Computed values

Crystal; Case; Functional; Remark; Result
orthorhombic MgZnO₂ (Pmc2₁) doped with Ce at 3.12% of the Mg sites, i.e. 6.6×10²⁰ Ce per cm³; ordered alloy, periodically repeated neutral dopants, lattice constants fixed at the undoped r2SCAN values, no SOC; TASK on r2SCAN geometries; not checked against measurements; electron–dopant coupling strength (RMS matrix element × cell volume, Δk = 0.56 Å⁻¹, 0.78 eV from the CB edge) 96 eV Å³
In_Cd-doped wurtzite CdS (P63mc, 2.78% of Cd sites, 5.5×10²⁰ cm⁻³); periodically repeated neutral impurity, at the pure host's r2SCAN+rVV10 lattice constants, SOC not included; HSE06 on r2SCAN geometries; not checked against measurements; electron–dopant coupling strength (RMS matrix element × cell volume, Δk = 0.47 Å⁻¹, 0.85 eV from the CB edge) 200 eV Å³